DFT results

r2SCAN meta-GGA predicts that KCuHfSe3(010) surface (Cmcm) (remark: may be polar) has a γ_surf of 0.69 J/m².

r2SCAN meta-GGA predicts that CsCa2SmCu8Si6As2 (P4/mmm) has an E_form of -0.43 eV atom⁻¹.

HSE06 hybrid DFT predicts that ZrSnO3 (P21/c) has a theoretical electronic band gap of 1.90 eV.

r2SCAN meta-GGA predicts that NaDyPd6O8 (Pm-3) has an E_form of -1.29 eV atom⁻¹.

r2SCAN meta-GGA gives Nb6CuTe(211) surface (Pm-3) a γ_surf of 1.83 J/m².

r²SCAN+rVV10 gives Ba2CaB2N4 (R-3m) an E_form of -1.32 eV atom⁻¹.

a fit to the RPA's screening (on r²SCAN's bands) gives Ba3PbSn4O12 (R3m) an inverse screening length of 1.41 Å⁻¹.

r2SCAN meta-GGA predicts that NbRuAu (Pmma) has an E_form of -0.16 eV atom⁻¹.

r2SCAN meta-GGA predicts that CaLaAlGeO6 (R3) has an E_form of -3.05 eV atom⁻¹.

r2SCAN meta-GGA predicts that LiAlW2N4 (Pnnm) has a B_0 of 288 GPa.

r2SCAN meta-GGA predicts that TmNb3MoS8 (P63/mmc) has a mass per unit volume of 5.25 g/cc and an energy above the convex hull of competing phases of 25 meV/atom.

r2SCAN meta-GGA gives neutral V(O) in La11Al12O35 (Amm2) (at the O-rich extreme) a formation energy of -0.66 eV.

r2SCAN meta-GGA gives the (10-10) surface of LiPb3SiSe4Br3 (P3m1) a γ_surf of 0.14 J/m².

a learned potential, on a structure that the potential relaxed and DFT didn't predicts that Na3Pt4Ga7 (Immm) has an equilibrium volume V_0 from ML force field relaxation only (no DFT relaxation) of 18.07 Å³ per atom, an E_f (MLIP energy and geometry, not DFT-relaxed) of -0.466 eV atom⁻¹ and a ΔE_MLIP vs. competing phases (MLIP-relaxed, not DFT-relaxed) of 51 meV/atom.

r²SCAN+U+rVV10 predicts that Cu4URuV6O24 (P21/c) has an average volume per atom of 10.7 Å³ per atom.

r2SCAN meta-GGA gives Rb2ZrTi2O7 (P21/m) an average volume per atom of 14.9 Å³ per atom.

HSE06 hybrid DFT gives SrSi (P21/c) a theoretical electronic band gap of 0.62 eV.

HSEsol predicts that Sc16PoTe8S15 (Cmm2) has a total magnetic moment per atom of 0.00 μB/atom.

r²SCAN+rVV10 gives Ba2CBi (P1) an average volume per atom of 34.4 Å³ per atom.

r2SCAN meta-GGA predicts that the (101) surface of YBiTeO6 (P212121) has a γ_surf of 0.88 J/m².

r2SCAN meta-GGA predicts that MgZr4N5 (I4/m) has an E_form of -1.83 eV atom⁻¹.

r²SCAN+U predicts that CaMnO3 (Pnma) has a mass per unit volume of 4.61 g/cc and an energy above the convex hull of competing phases of 12 meV/atom.

band alignment (HSE06, as a correction to r²SCAN+rVV10) predicts that Cs2AgNbS4(001) surface (Fddd) (against: InP) (remark: about 0.6 eV less on a face of like energy) has a VBO for holes coming from InP (HSE06, most stable face) of -0.43 eV and a barrier height min(Φ_e, Φ_h) from InP at the HSE06 level of -0.43 eV.

r2SCAN meta-GGA gives Cr4AlB4 (Immm) a total magnetic moment per atom of 0.00 μB/atom.